- clean platinum (111) surface, ordered monolayer of the thiol C10H5F17S (R-SH → RS* + ½ H2, R = 1H,1H,2H,2H-perfluorodecyl), 3.75 molecules per nm², 1 per cell: BEEF-vdW on rev-vdW-DF2 geometries (remark: this kind of calculation missed its lab check; such changes were mostly too negative) work function shift ΔΦ on coating -0.29 eV
- bare Co(0001) surface, surface Co atom (bonded to 9 Co, and to F of the adsorbate; level with the adsorbate-free surface's top heavy atom; one of 7 alike) beside the adsorbed product of the step WF6 → WF5* + F*, coverage 1.19 per nm²: r2SCAN on r2SCAN+rVV10 geometries (remark: the product may have lower forms) ground-state partial charge on Co from Bader analysis 0.21 e, Bader charge of Co with the core hole (hole charge included) 0.07 e, ground-state local spin moment of Co 1.95 μ_B, spin moment on the cobalt atom in the core-hole final state 0.60 μ_B, highest minus lowest initial-state Co 2p3/2 core-level shift (CLS) among like atoms 0.06 eV